## reactant complex of the gas-phase abstraction Al(N(CH3)2)3 + OH → Al(CH3NCH2)(N(CH3)2)2 + H2O, doublet
PW6B95-D3(BJ)//ωB97X-D3(BJ) results
remark: not checked against measurements
enthalpy minus the summed enthalpies of the isolated reactants, all at 298 K: -298.5 kJ/mol

## intermediate formed when SiH₄ oxidatively adds to RhCl(PF₃)₂ in the gas phase to afford RhH(SiH₃)Cl(PF₃)₂, singlet, with both the reactant and the product bonds
r2SCAN-D4//ωB97X-D3(BJ) results
remark: not checked against measurements
enthalpy minus the summed enthalpies of the isolated reactants, all at 298 K: -83.5 kJ/mol

## encounter complex of NbF$_{5}$ and SiF$_{2}$ preceding the gas-phase insertion that yields Nb(SiF$_{3}$)F$_{4}$, singlet
ωB97M-V//ωB97X-D3(BJ) results
remark: not checked against measurements
enthalpy minus the summed enthalpies of the isolated reactants, all at 298 K: -54.2 kJ/mol

## an intermediate of the gas-phase ligand exchange Cu(Me-amd) + Zn(C2H5)2 → Cu(C2H5) + Zn(Me-amd)(C2H5), singlet, with both the old and the new bonds; Me-amd: N,N'-dimethylacetamidinate
ωB97M-V//ωB97X-D3(BJ) results
remark: not checked against measurements
enthalpy minus the summed enthalpies of the isolated reactants, all at 298 K: -186.9 kJ/mol

## the reactant complex of the gas-phase reaction Ru(C2H5)Cp(CO) + SiF(OH)(OSiH3)2 → RuH(OSiF(OSiH3)2)(C2H5)Cp(CO), singlet; second reactant: a molecular model of a silanol beside a fluoride; surface modeled: silica
PW6B95-D3(BJ)//ωB97X-D3(BJ) results
remark: not checked against measurements
enthalpy minus the summed enthalpies of the isolated reactants, all at 298 K: -41.9 kJ/mol

## reactant complex of the gas-phase oxidative addition Ru(PhEt) + CH3OH → RuH(CH3O)(PhEt), triplet; PhEt: ethylbenzene
ωB97M-V//ωB97X-D3(BJ) (ωB97X-V for some structures) results
remark: not checked against measurements
enthalpy minus the summed enthalpies of the isolated reactants, all at 298 K: -58.5 kJ/mol

## pre-reactive complex of the abstraction MoO$_{2}$Br$_{2}$ + CH$_{3}$ → MoO$_{2}$Br + CH$_{3}$Br in the gas phase, doublet
PBE0-D3(BJ)//ωB97X-D3(BJ) results
remark: not checked against measurements
enthalpy minus the summed enthalpies of the isolated reactants, all at 298 K: -8.2 kJ/mol

## C$_{6}$H$_{5}$NH$_{2}$···cyclo[OSiH$_{2}$OSiH$_{2}$OSiH$_{2}$OSiH$_{2}$] reactant complex leading to C$_{6}$H$_{5}$NHSiH$_{2}$OSiH$_{2}$OSiH$_{2}$OSiH$_{2}$OH in the gas phase, singlet; second reactant: a molecular model of a siloxane ring of four Si; surface modeled: silica
PW6B95-D3(BJ)//ωB97X-D3(BJ) results
remark: not checked against measurements
enthalpy minus the summed enthalpies of the isolated reactants, all at 298 K: -32.9 kJ/mol

## reactant complex of the gas-phase reaction Ru(cyclo[CHCHCHCHN])(EtCp) + C6H5OH → Ru(OC6H5)(EtCp) + cyclo[CHCHCHCHNH], singlet; second reactant: a molecular model of a phenolic hydroxyl; surface modeled: an oxidised carbon mask, or a resist
PW6B95-D3(BJ)//ωB97X-D3(BJ) results
remark: not checked against measurements
enthalpy minus the summed enthalpies of the isolated reactants, all at 298 K: -50.3 kJ/mol

## reactant complex of the gas-phase ligand exchange Cu(acac)2 + AlCl3 → Cu(acac)Cl + Al(acac)Cl2, doublet; acac: acetylacetonate
r2SCAN-D4//ωB97X-D3(BJ) results
remark: not checked against measurements
enthalpy minus the summed enthalpies of the isolated reactants, all at 298 K: -160.6 kJ/mol

## pre-reactive complex of the abstraction RuOF$_{4}$ + CH$_{3}$ → RuOF$_{3}$ + CH$_{3}$F in the gas phase, doublet
PBE0-D3(BJ)//ωB97X-D3(BJ) results
remark: not checked against measurements
enthalpy minus the summed enthalpies of the isolated reactants, all at 298 K: -12.3 kJ/mol

## the reactant complex of the gas-phase protolysis HfCl4 + H2O2 → Hf(OOH)Cl3 + HCl, singlet
r2SCAN-D4//ωB97X-D3(BJ) results
remark: not checked against measurements
enthalpy minus the summed enthalpies of the isolated reactants, all at 298 K: -62.3 kJ/mol